Simulation summary

Crystal; Space group; Case; Method; Remark; Result
tantalum nitride; Fm-3m; freestanding 0.42-nm-diameter nanowire oriented along the [111] direction, 10 atoms per unit cell, composition Ta5N5; r2SCAN; "this method missed its lab check on elements' work functions; counted from a Fermi level inside its gap"; work function 3.70 eV
amorphous In-Ga-Zn oxide (In:Ga:Zn = 1:4:1); -; "Ga atom (bonded to 5 O; 2.79 Å from the defect) at interstitial H (charge +1; as a hydroxyl; nearest metals Ga at 2.4 Å, Ga at 2.4 Å, Ga at 2.8 Å, Zn at 2.9 Å and Ga at 3.0 Å)"; r2SCAN; "not checked against measurements; a learned potential made the glass; without the cell's charged background, about 0.2 eV higher per unit of positive charge; with the core hole its sign may differ"; "initial-state ΔBE(Ga 1s) vs. the Ga mean in the defect-free film 0.21 eV; Ga 1s binding energy shift in the initial-state approximation, relative to the same atom without the defect 0.05 eV"
silicon; -; substitutional bismuth dopant adjacent to a substitutional gold dopant (BiSi–AuSi), charge -1, spin 1/2, about C1 symmetry, nucleus: Si with 3 Si at 2.32 to 2.36 Å and 1 Au at 2.37 Å, 3.91 Å from the atom with the most spin; DD-PBE0 on HSE06 geometries; -; Voronoi atomic spin population ρ 0.159 electrons
amorphous In-Zn-O with In:Zn = 1:5; -; "O atom (neighbours Zn at 1.99 Å (which has 4 O), Zn at 2.01 Å (3 O), Zn at 2.02 Å (4 O), In at 2.19 Å (5 O); 2.57 Å from the defect) at an O vacancy with one H 3.3 Å away (charge 0; as H on metal; the missing O was bonded to 4 Zn; the metals nearest to the vacant site are In at 1.8 Å, Zn at 2.0 Å, Zn at 2.1 Å, In at 2.5 Å and Zn at 3.4 Å)"; HSE06 on r2SCAN geometries; "not checked against measurements; a learned potential made the glass; it may ionize in a larger cell; this form is never the stable one in HSE06"; "¹⁷O isotropic hfcc -75.6 MHz; principal ¹⁷O hyperfine coupling constant of smallest magnitude -64.4 MHz; ¹⁷O hyperfine coupling A_yy (intermediate-magnitude principal value) -64.7 MHz; largest-magnitude principal component of the oxygen-17 hyperfine interaction -97.6 MHz"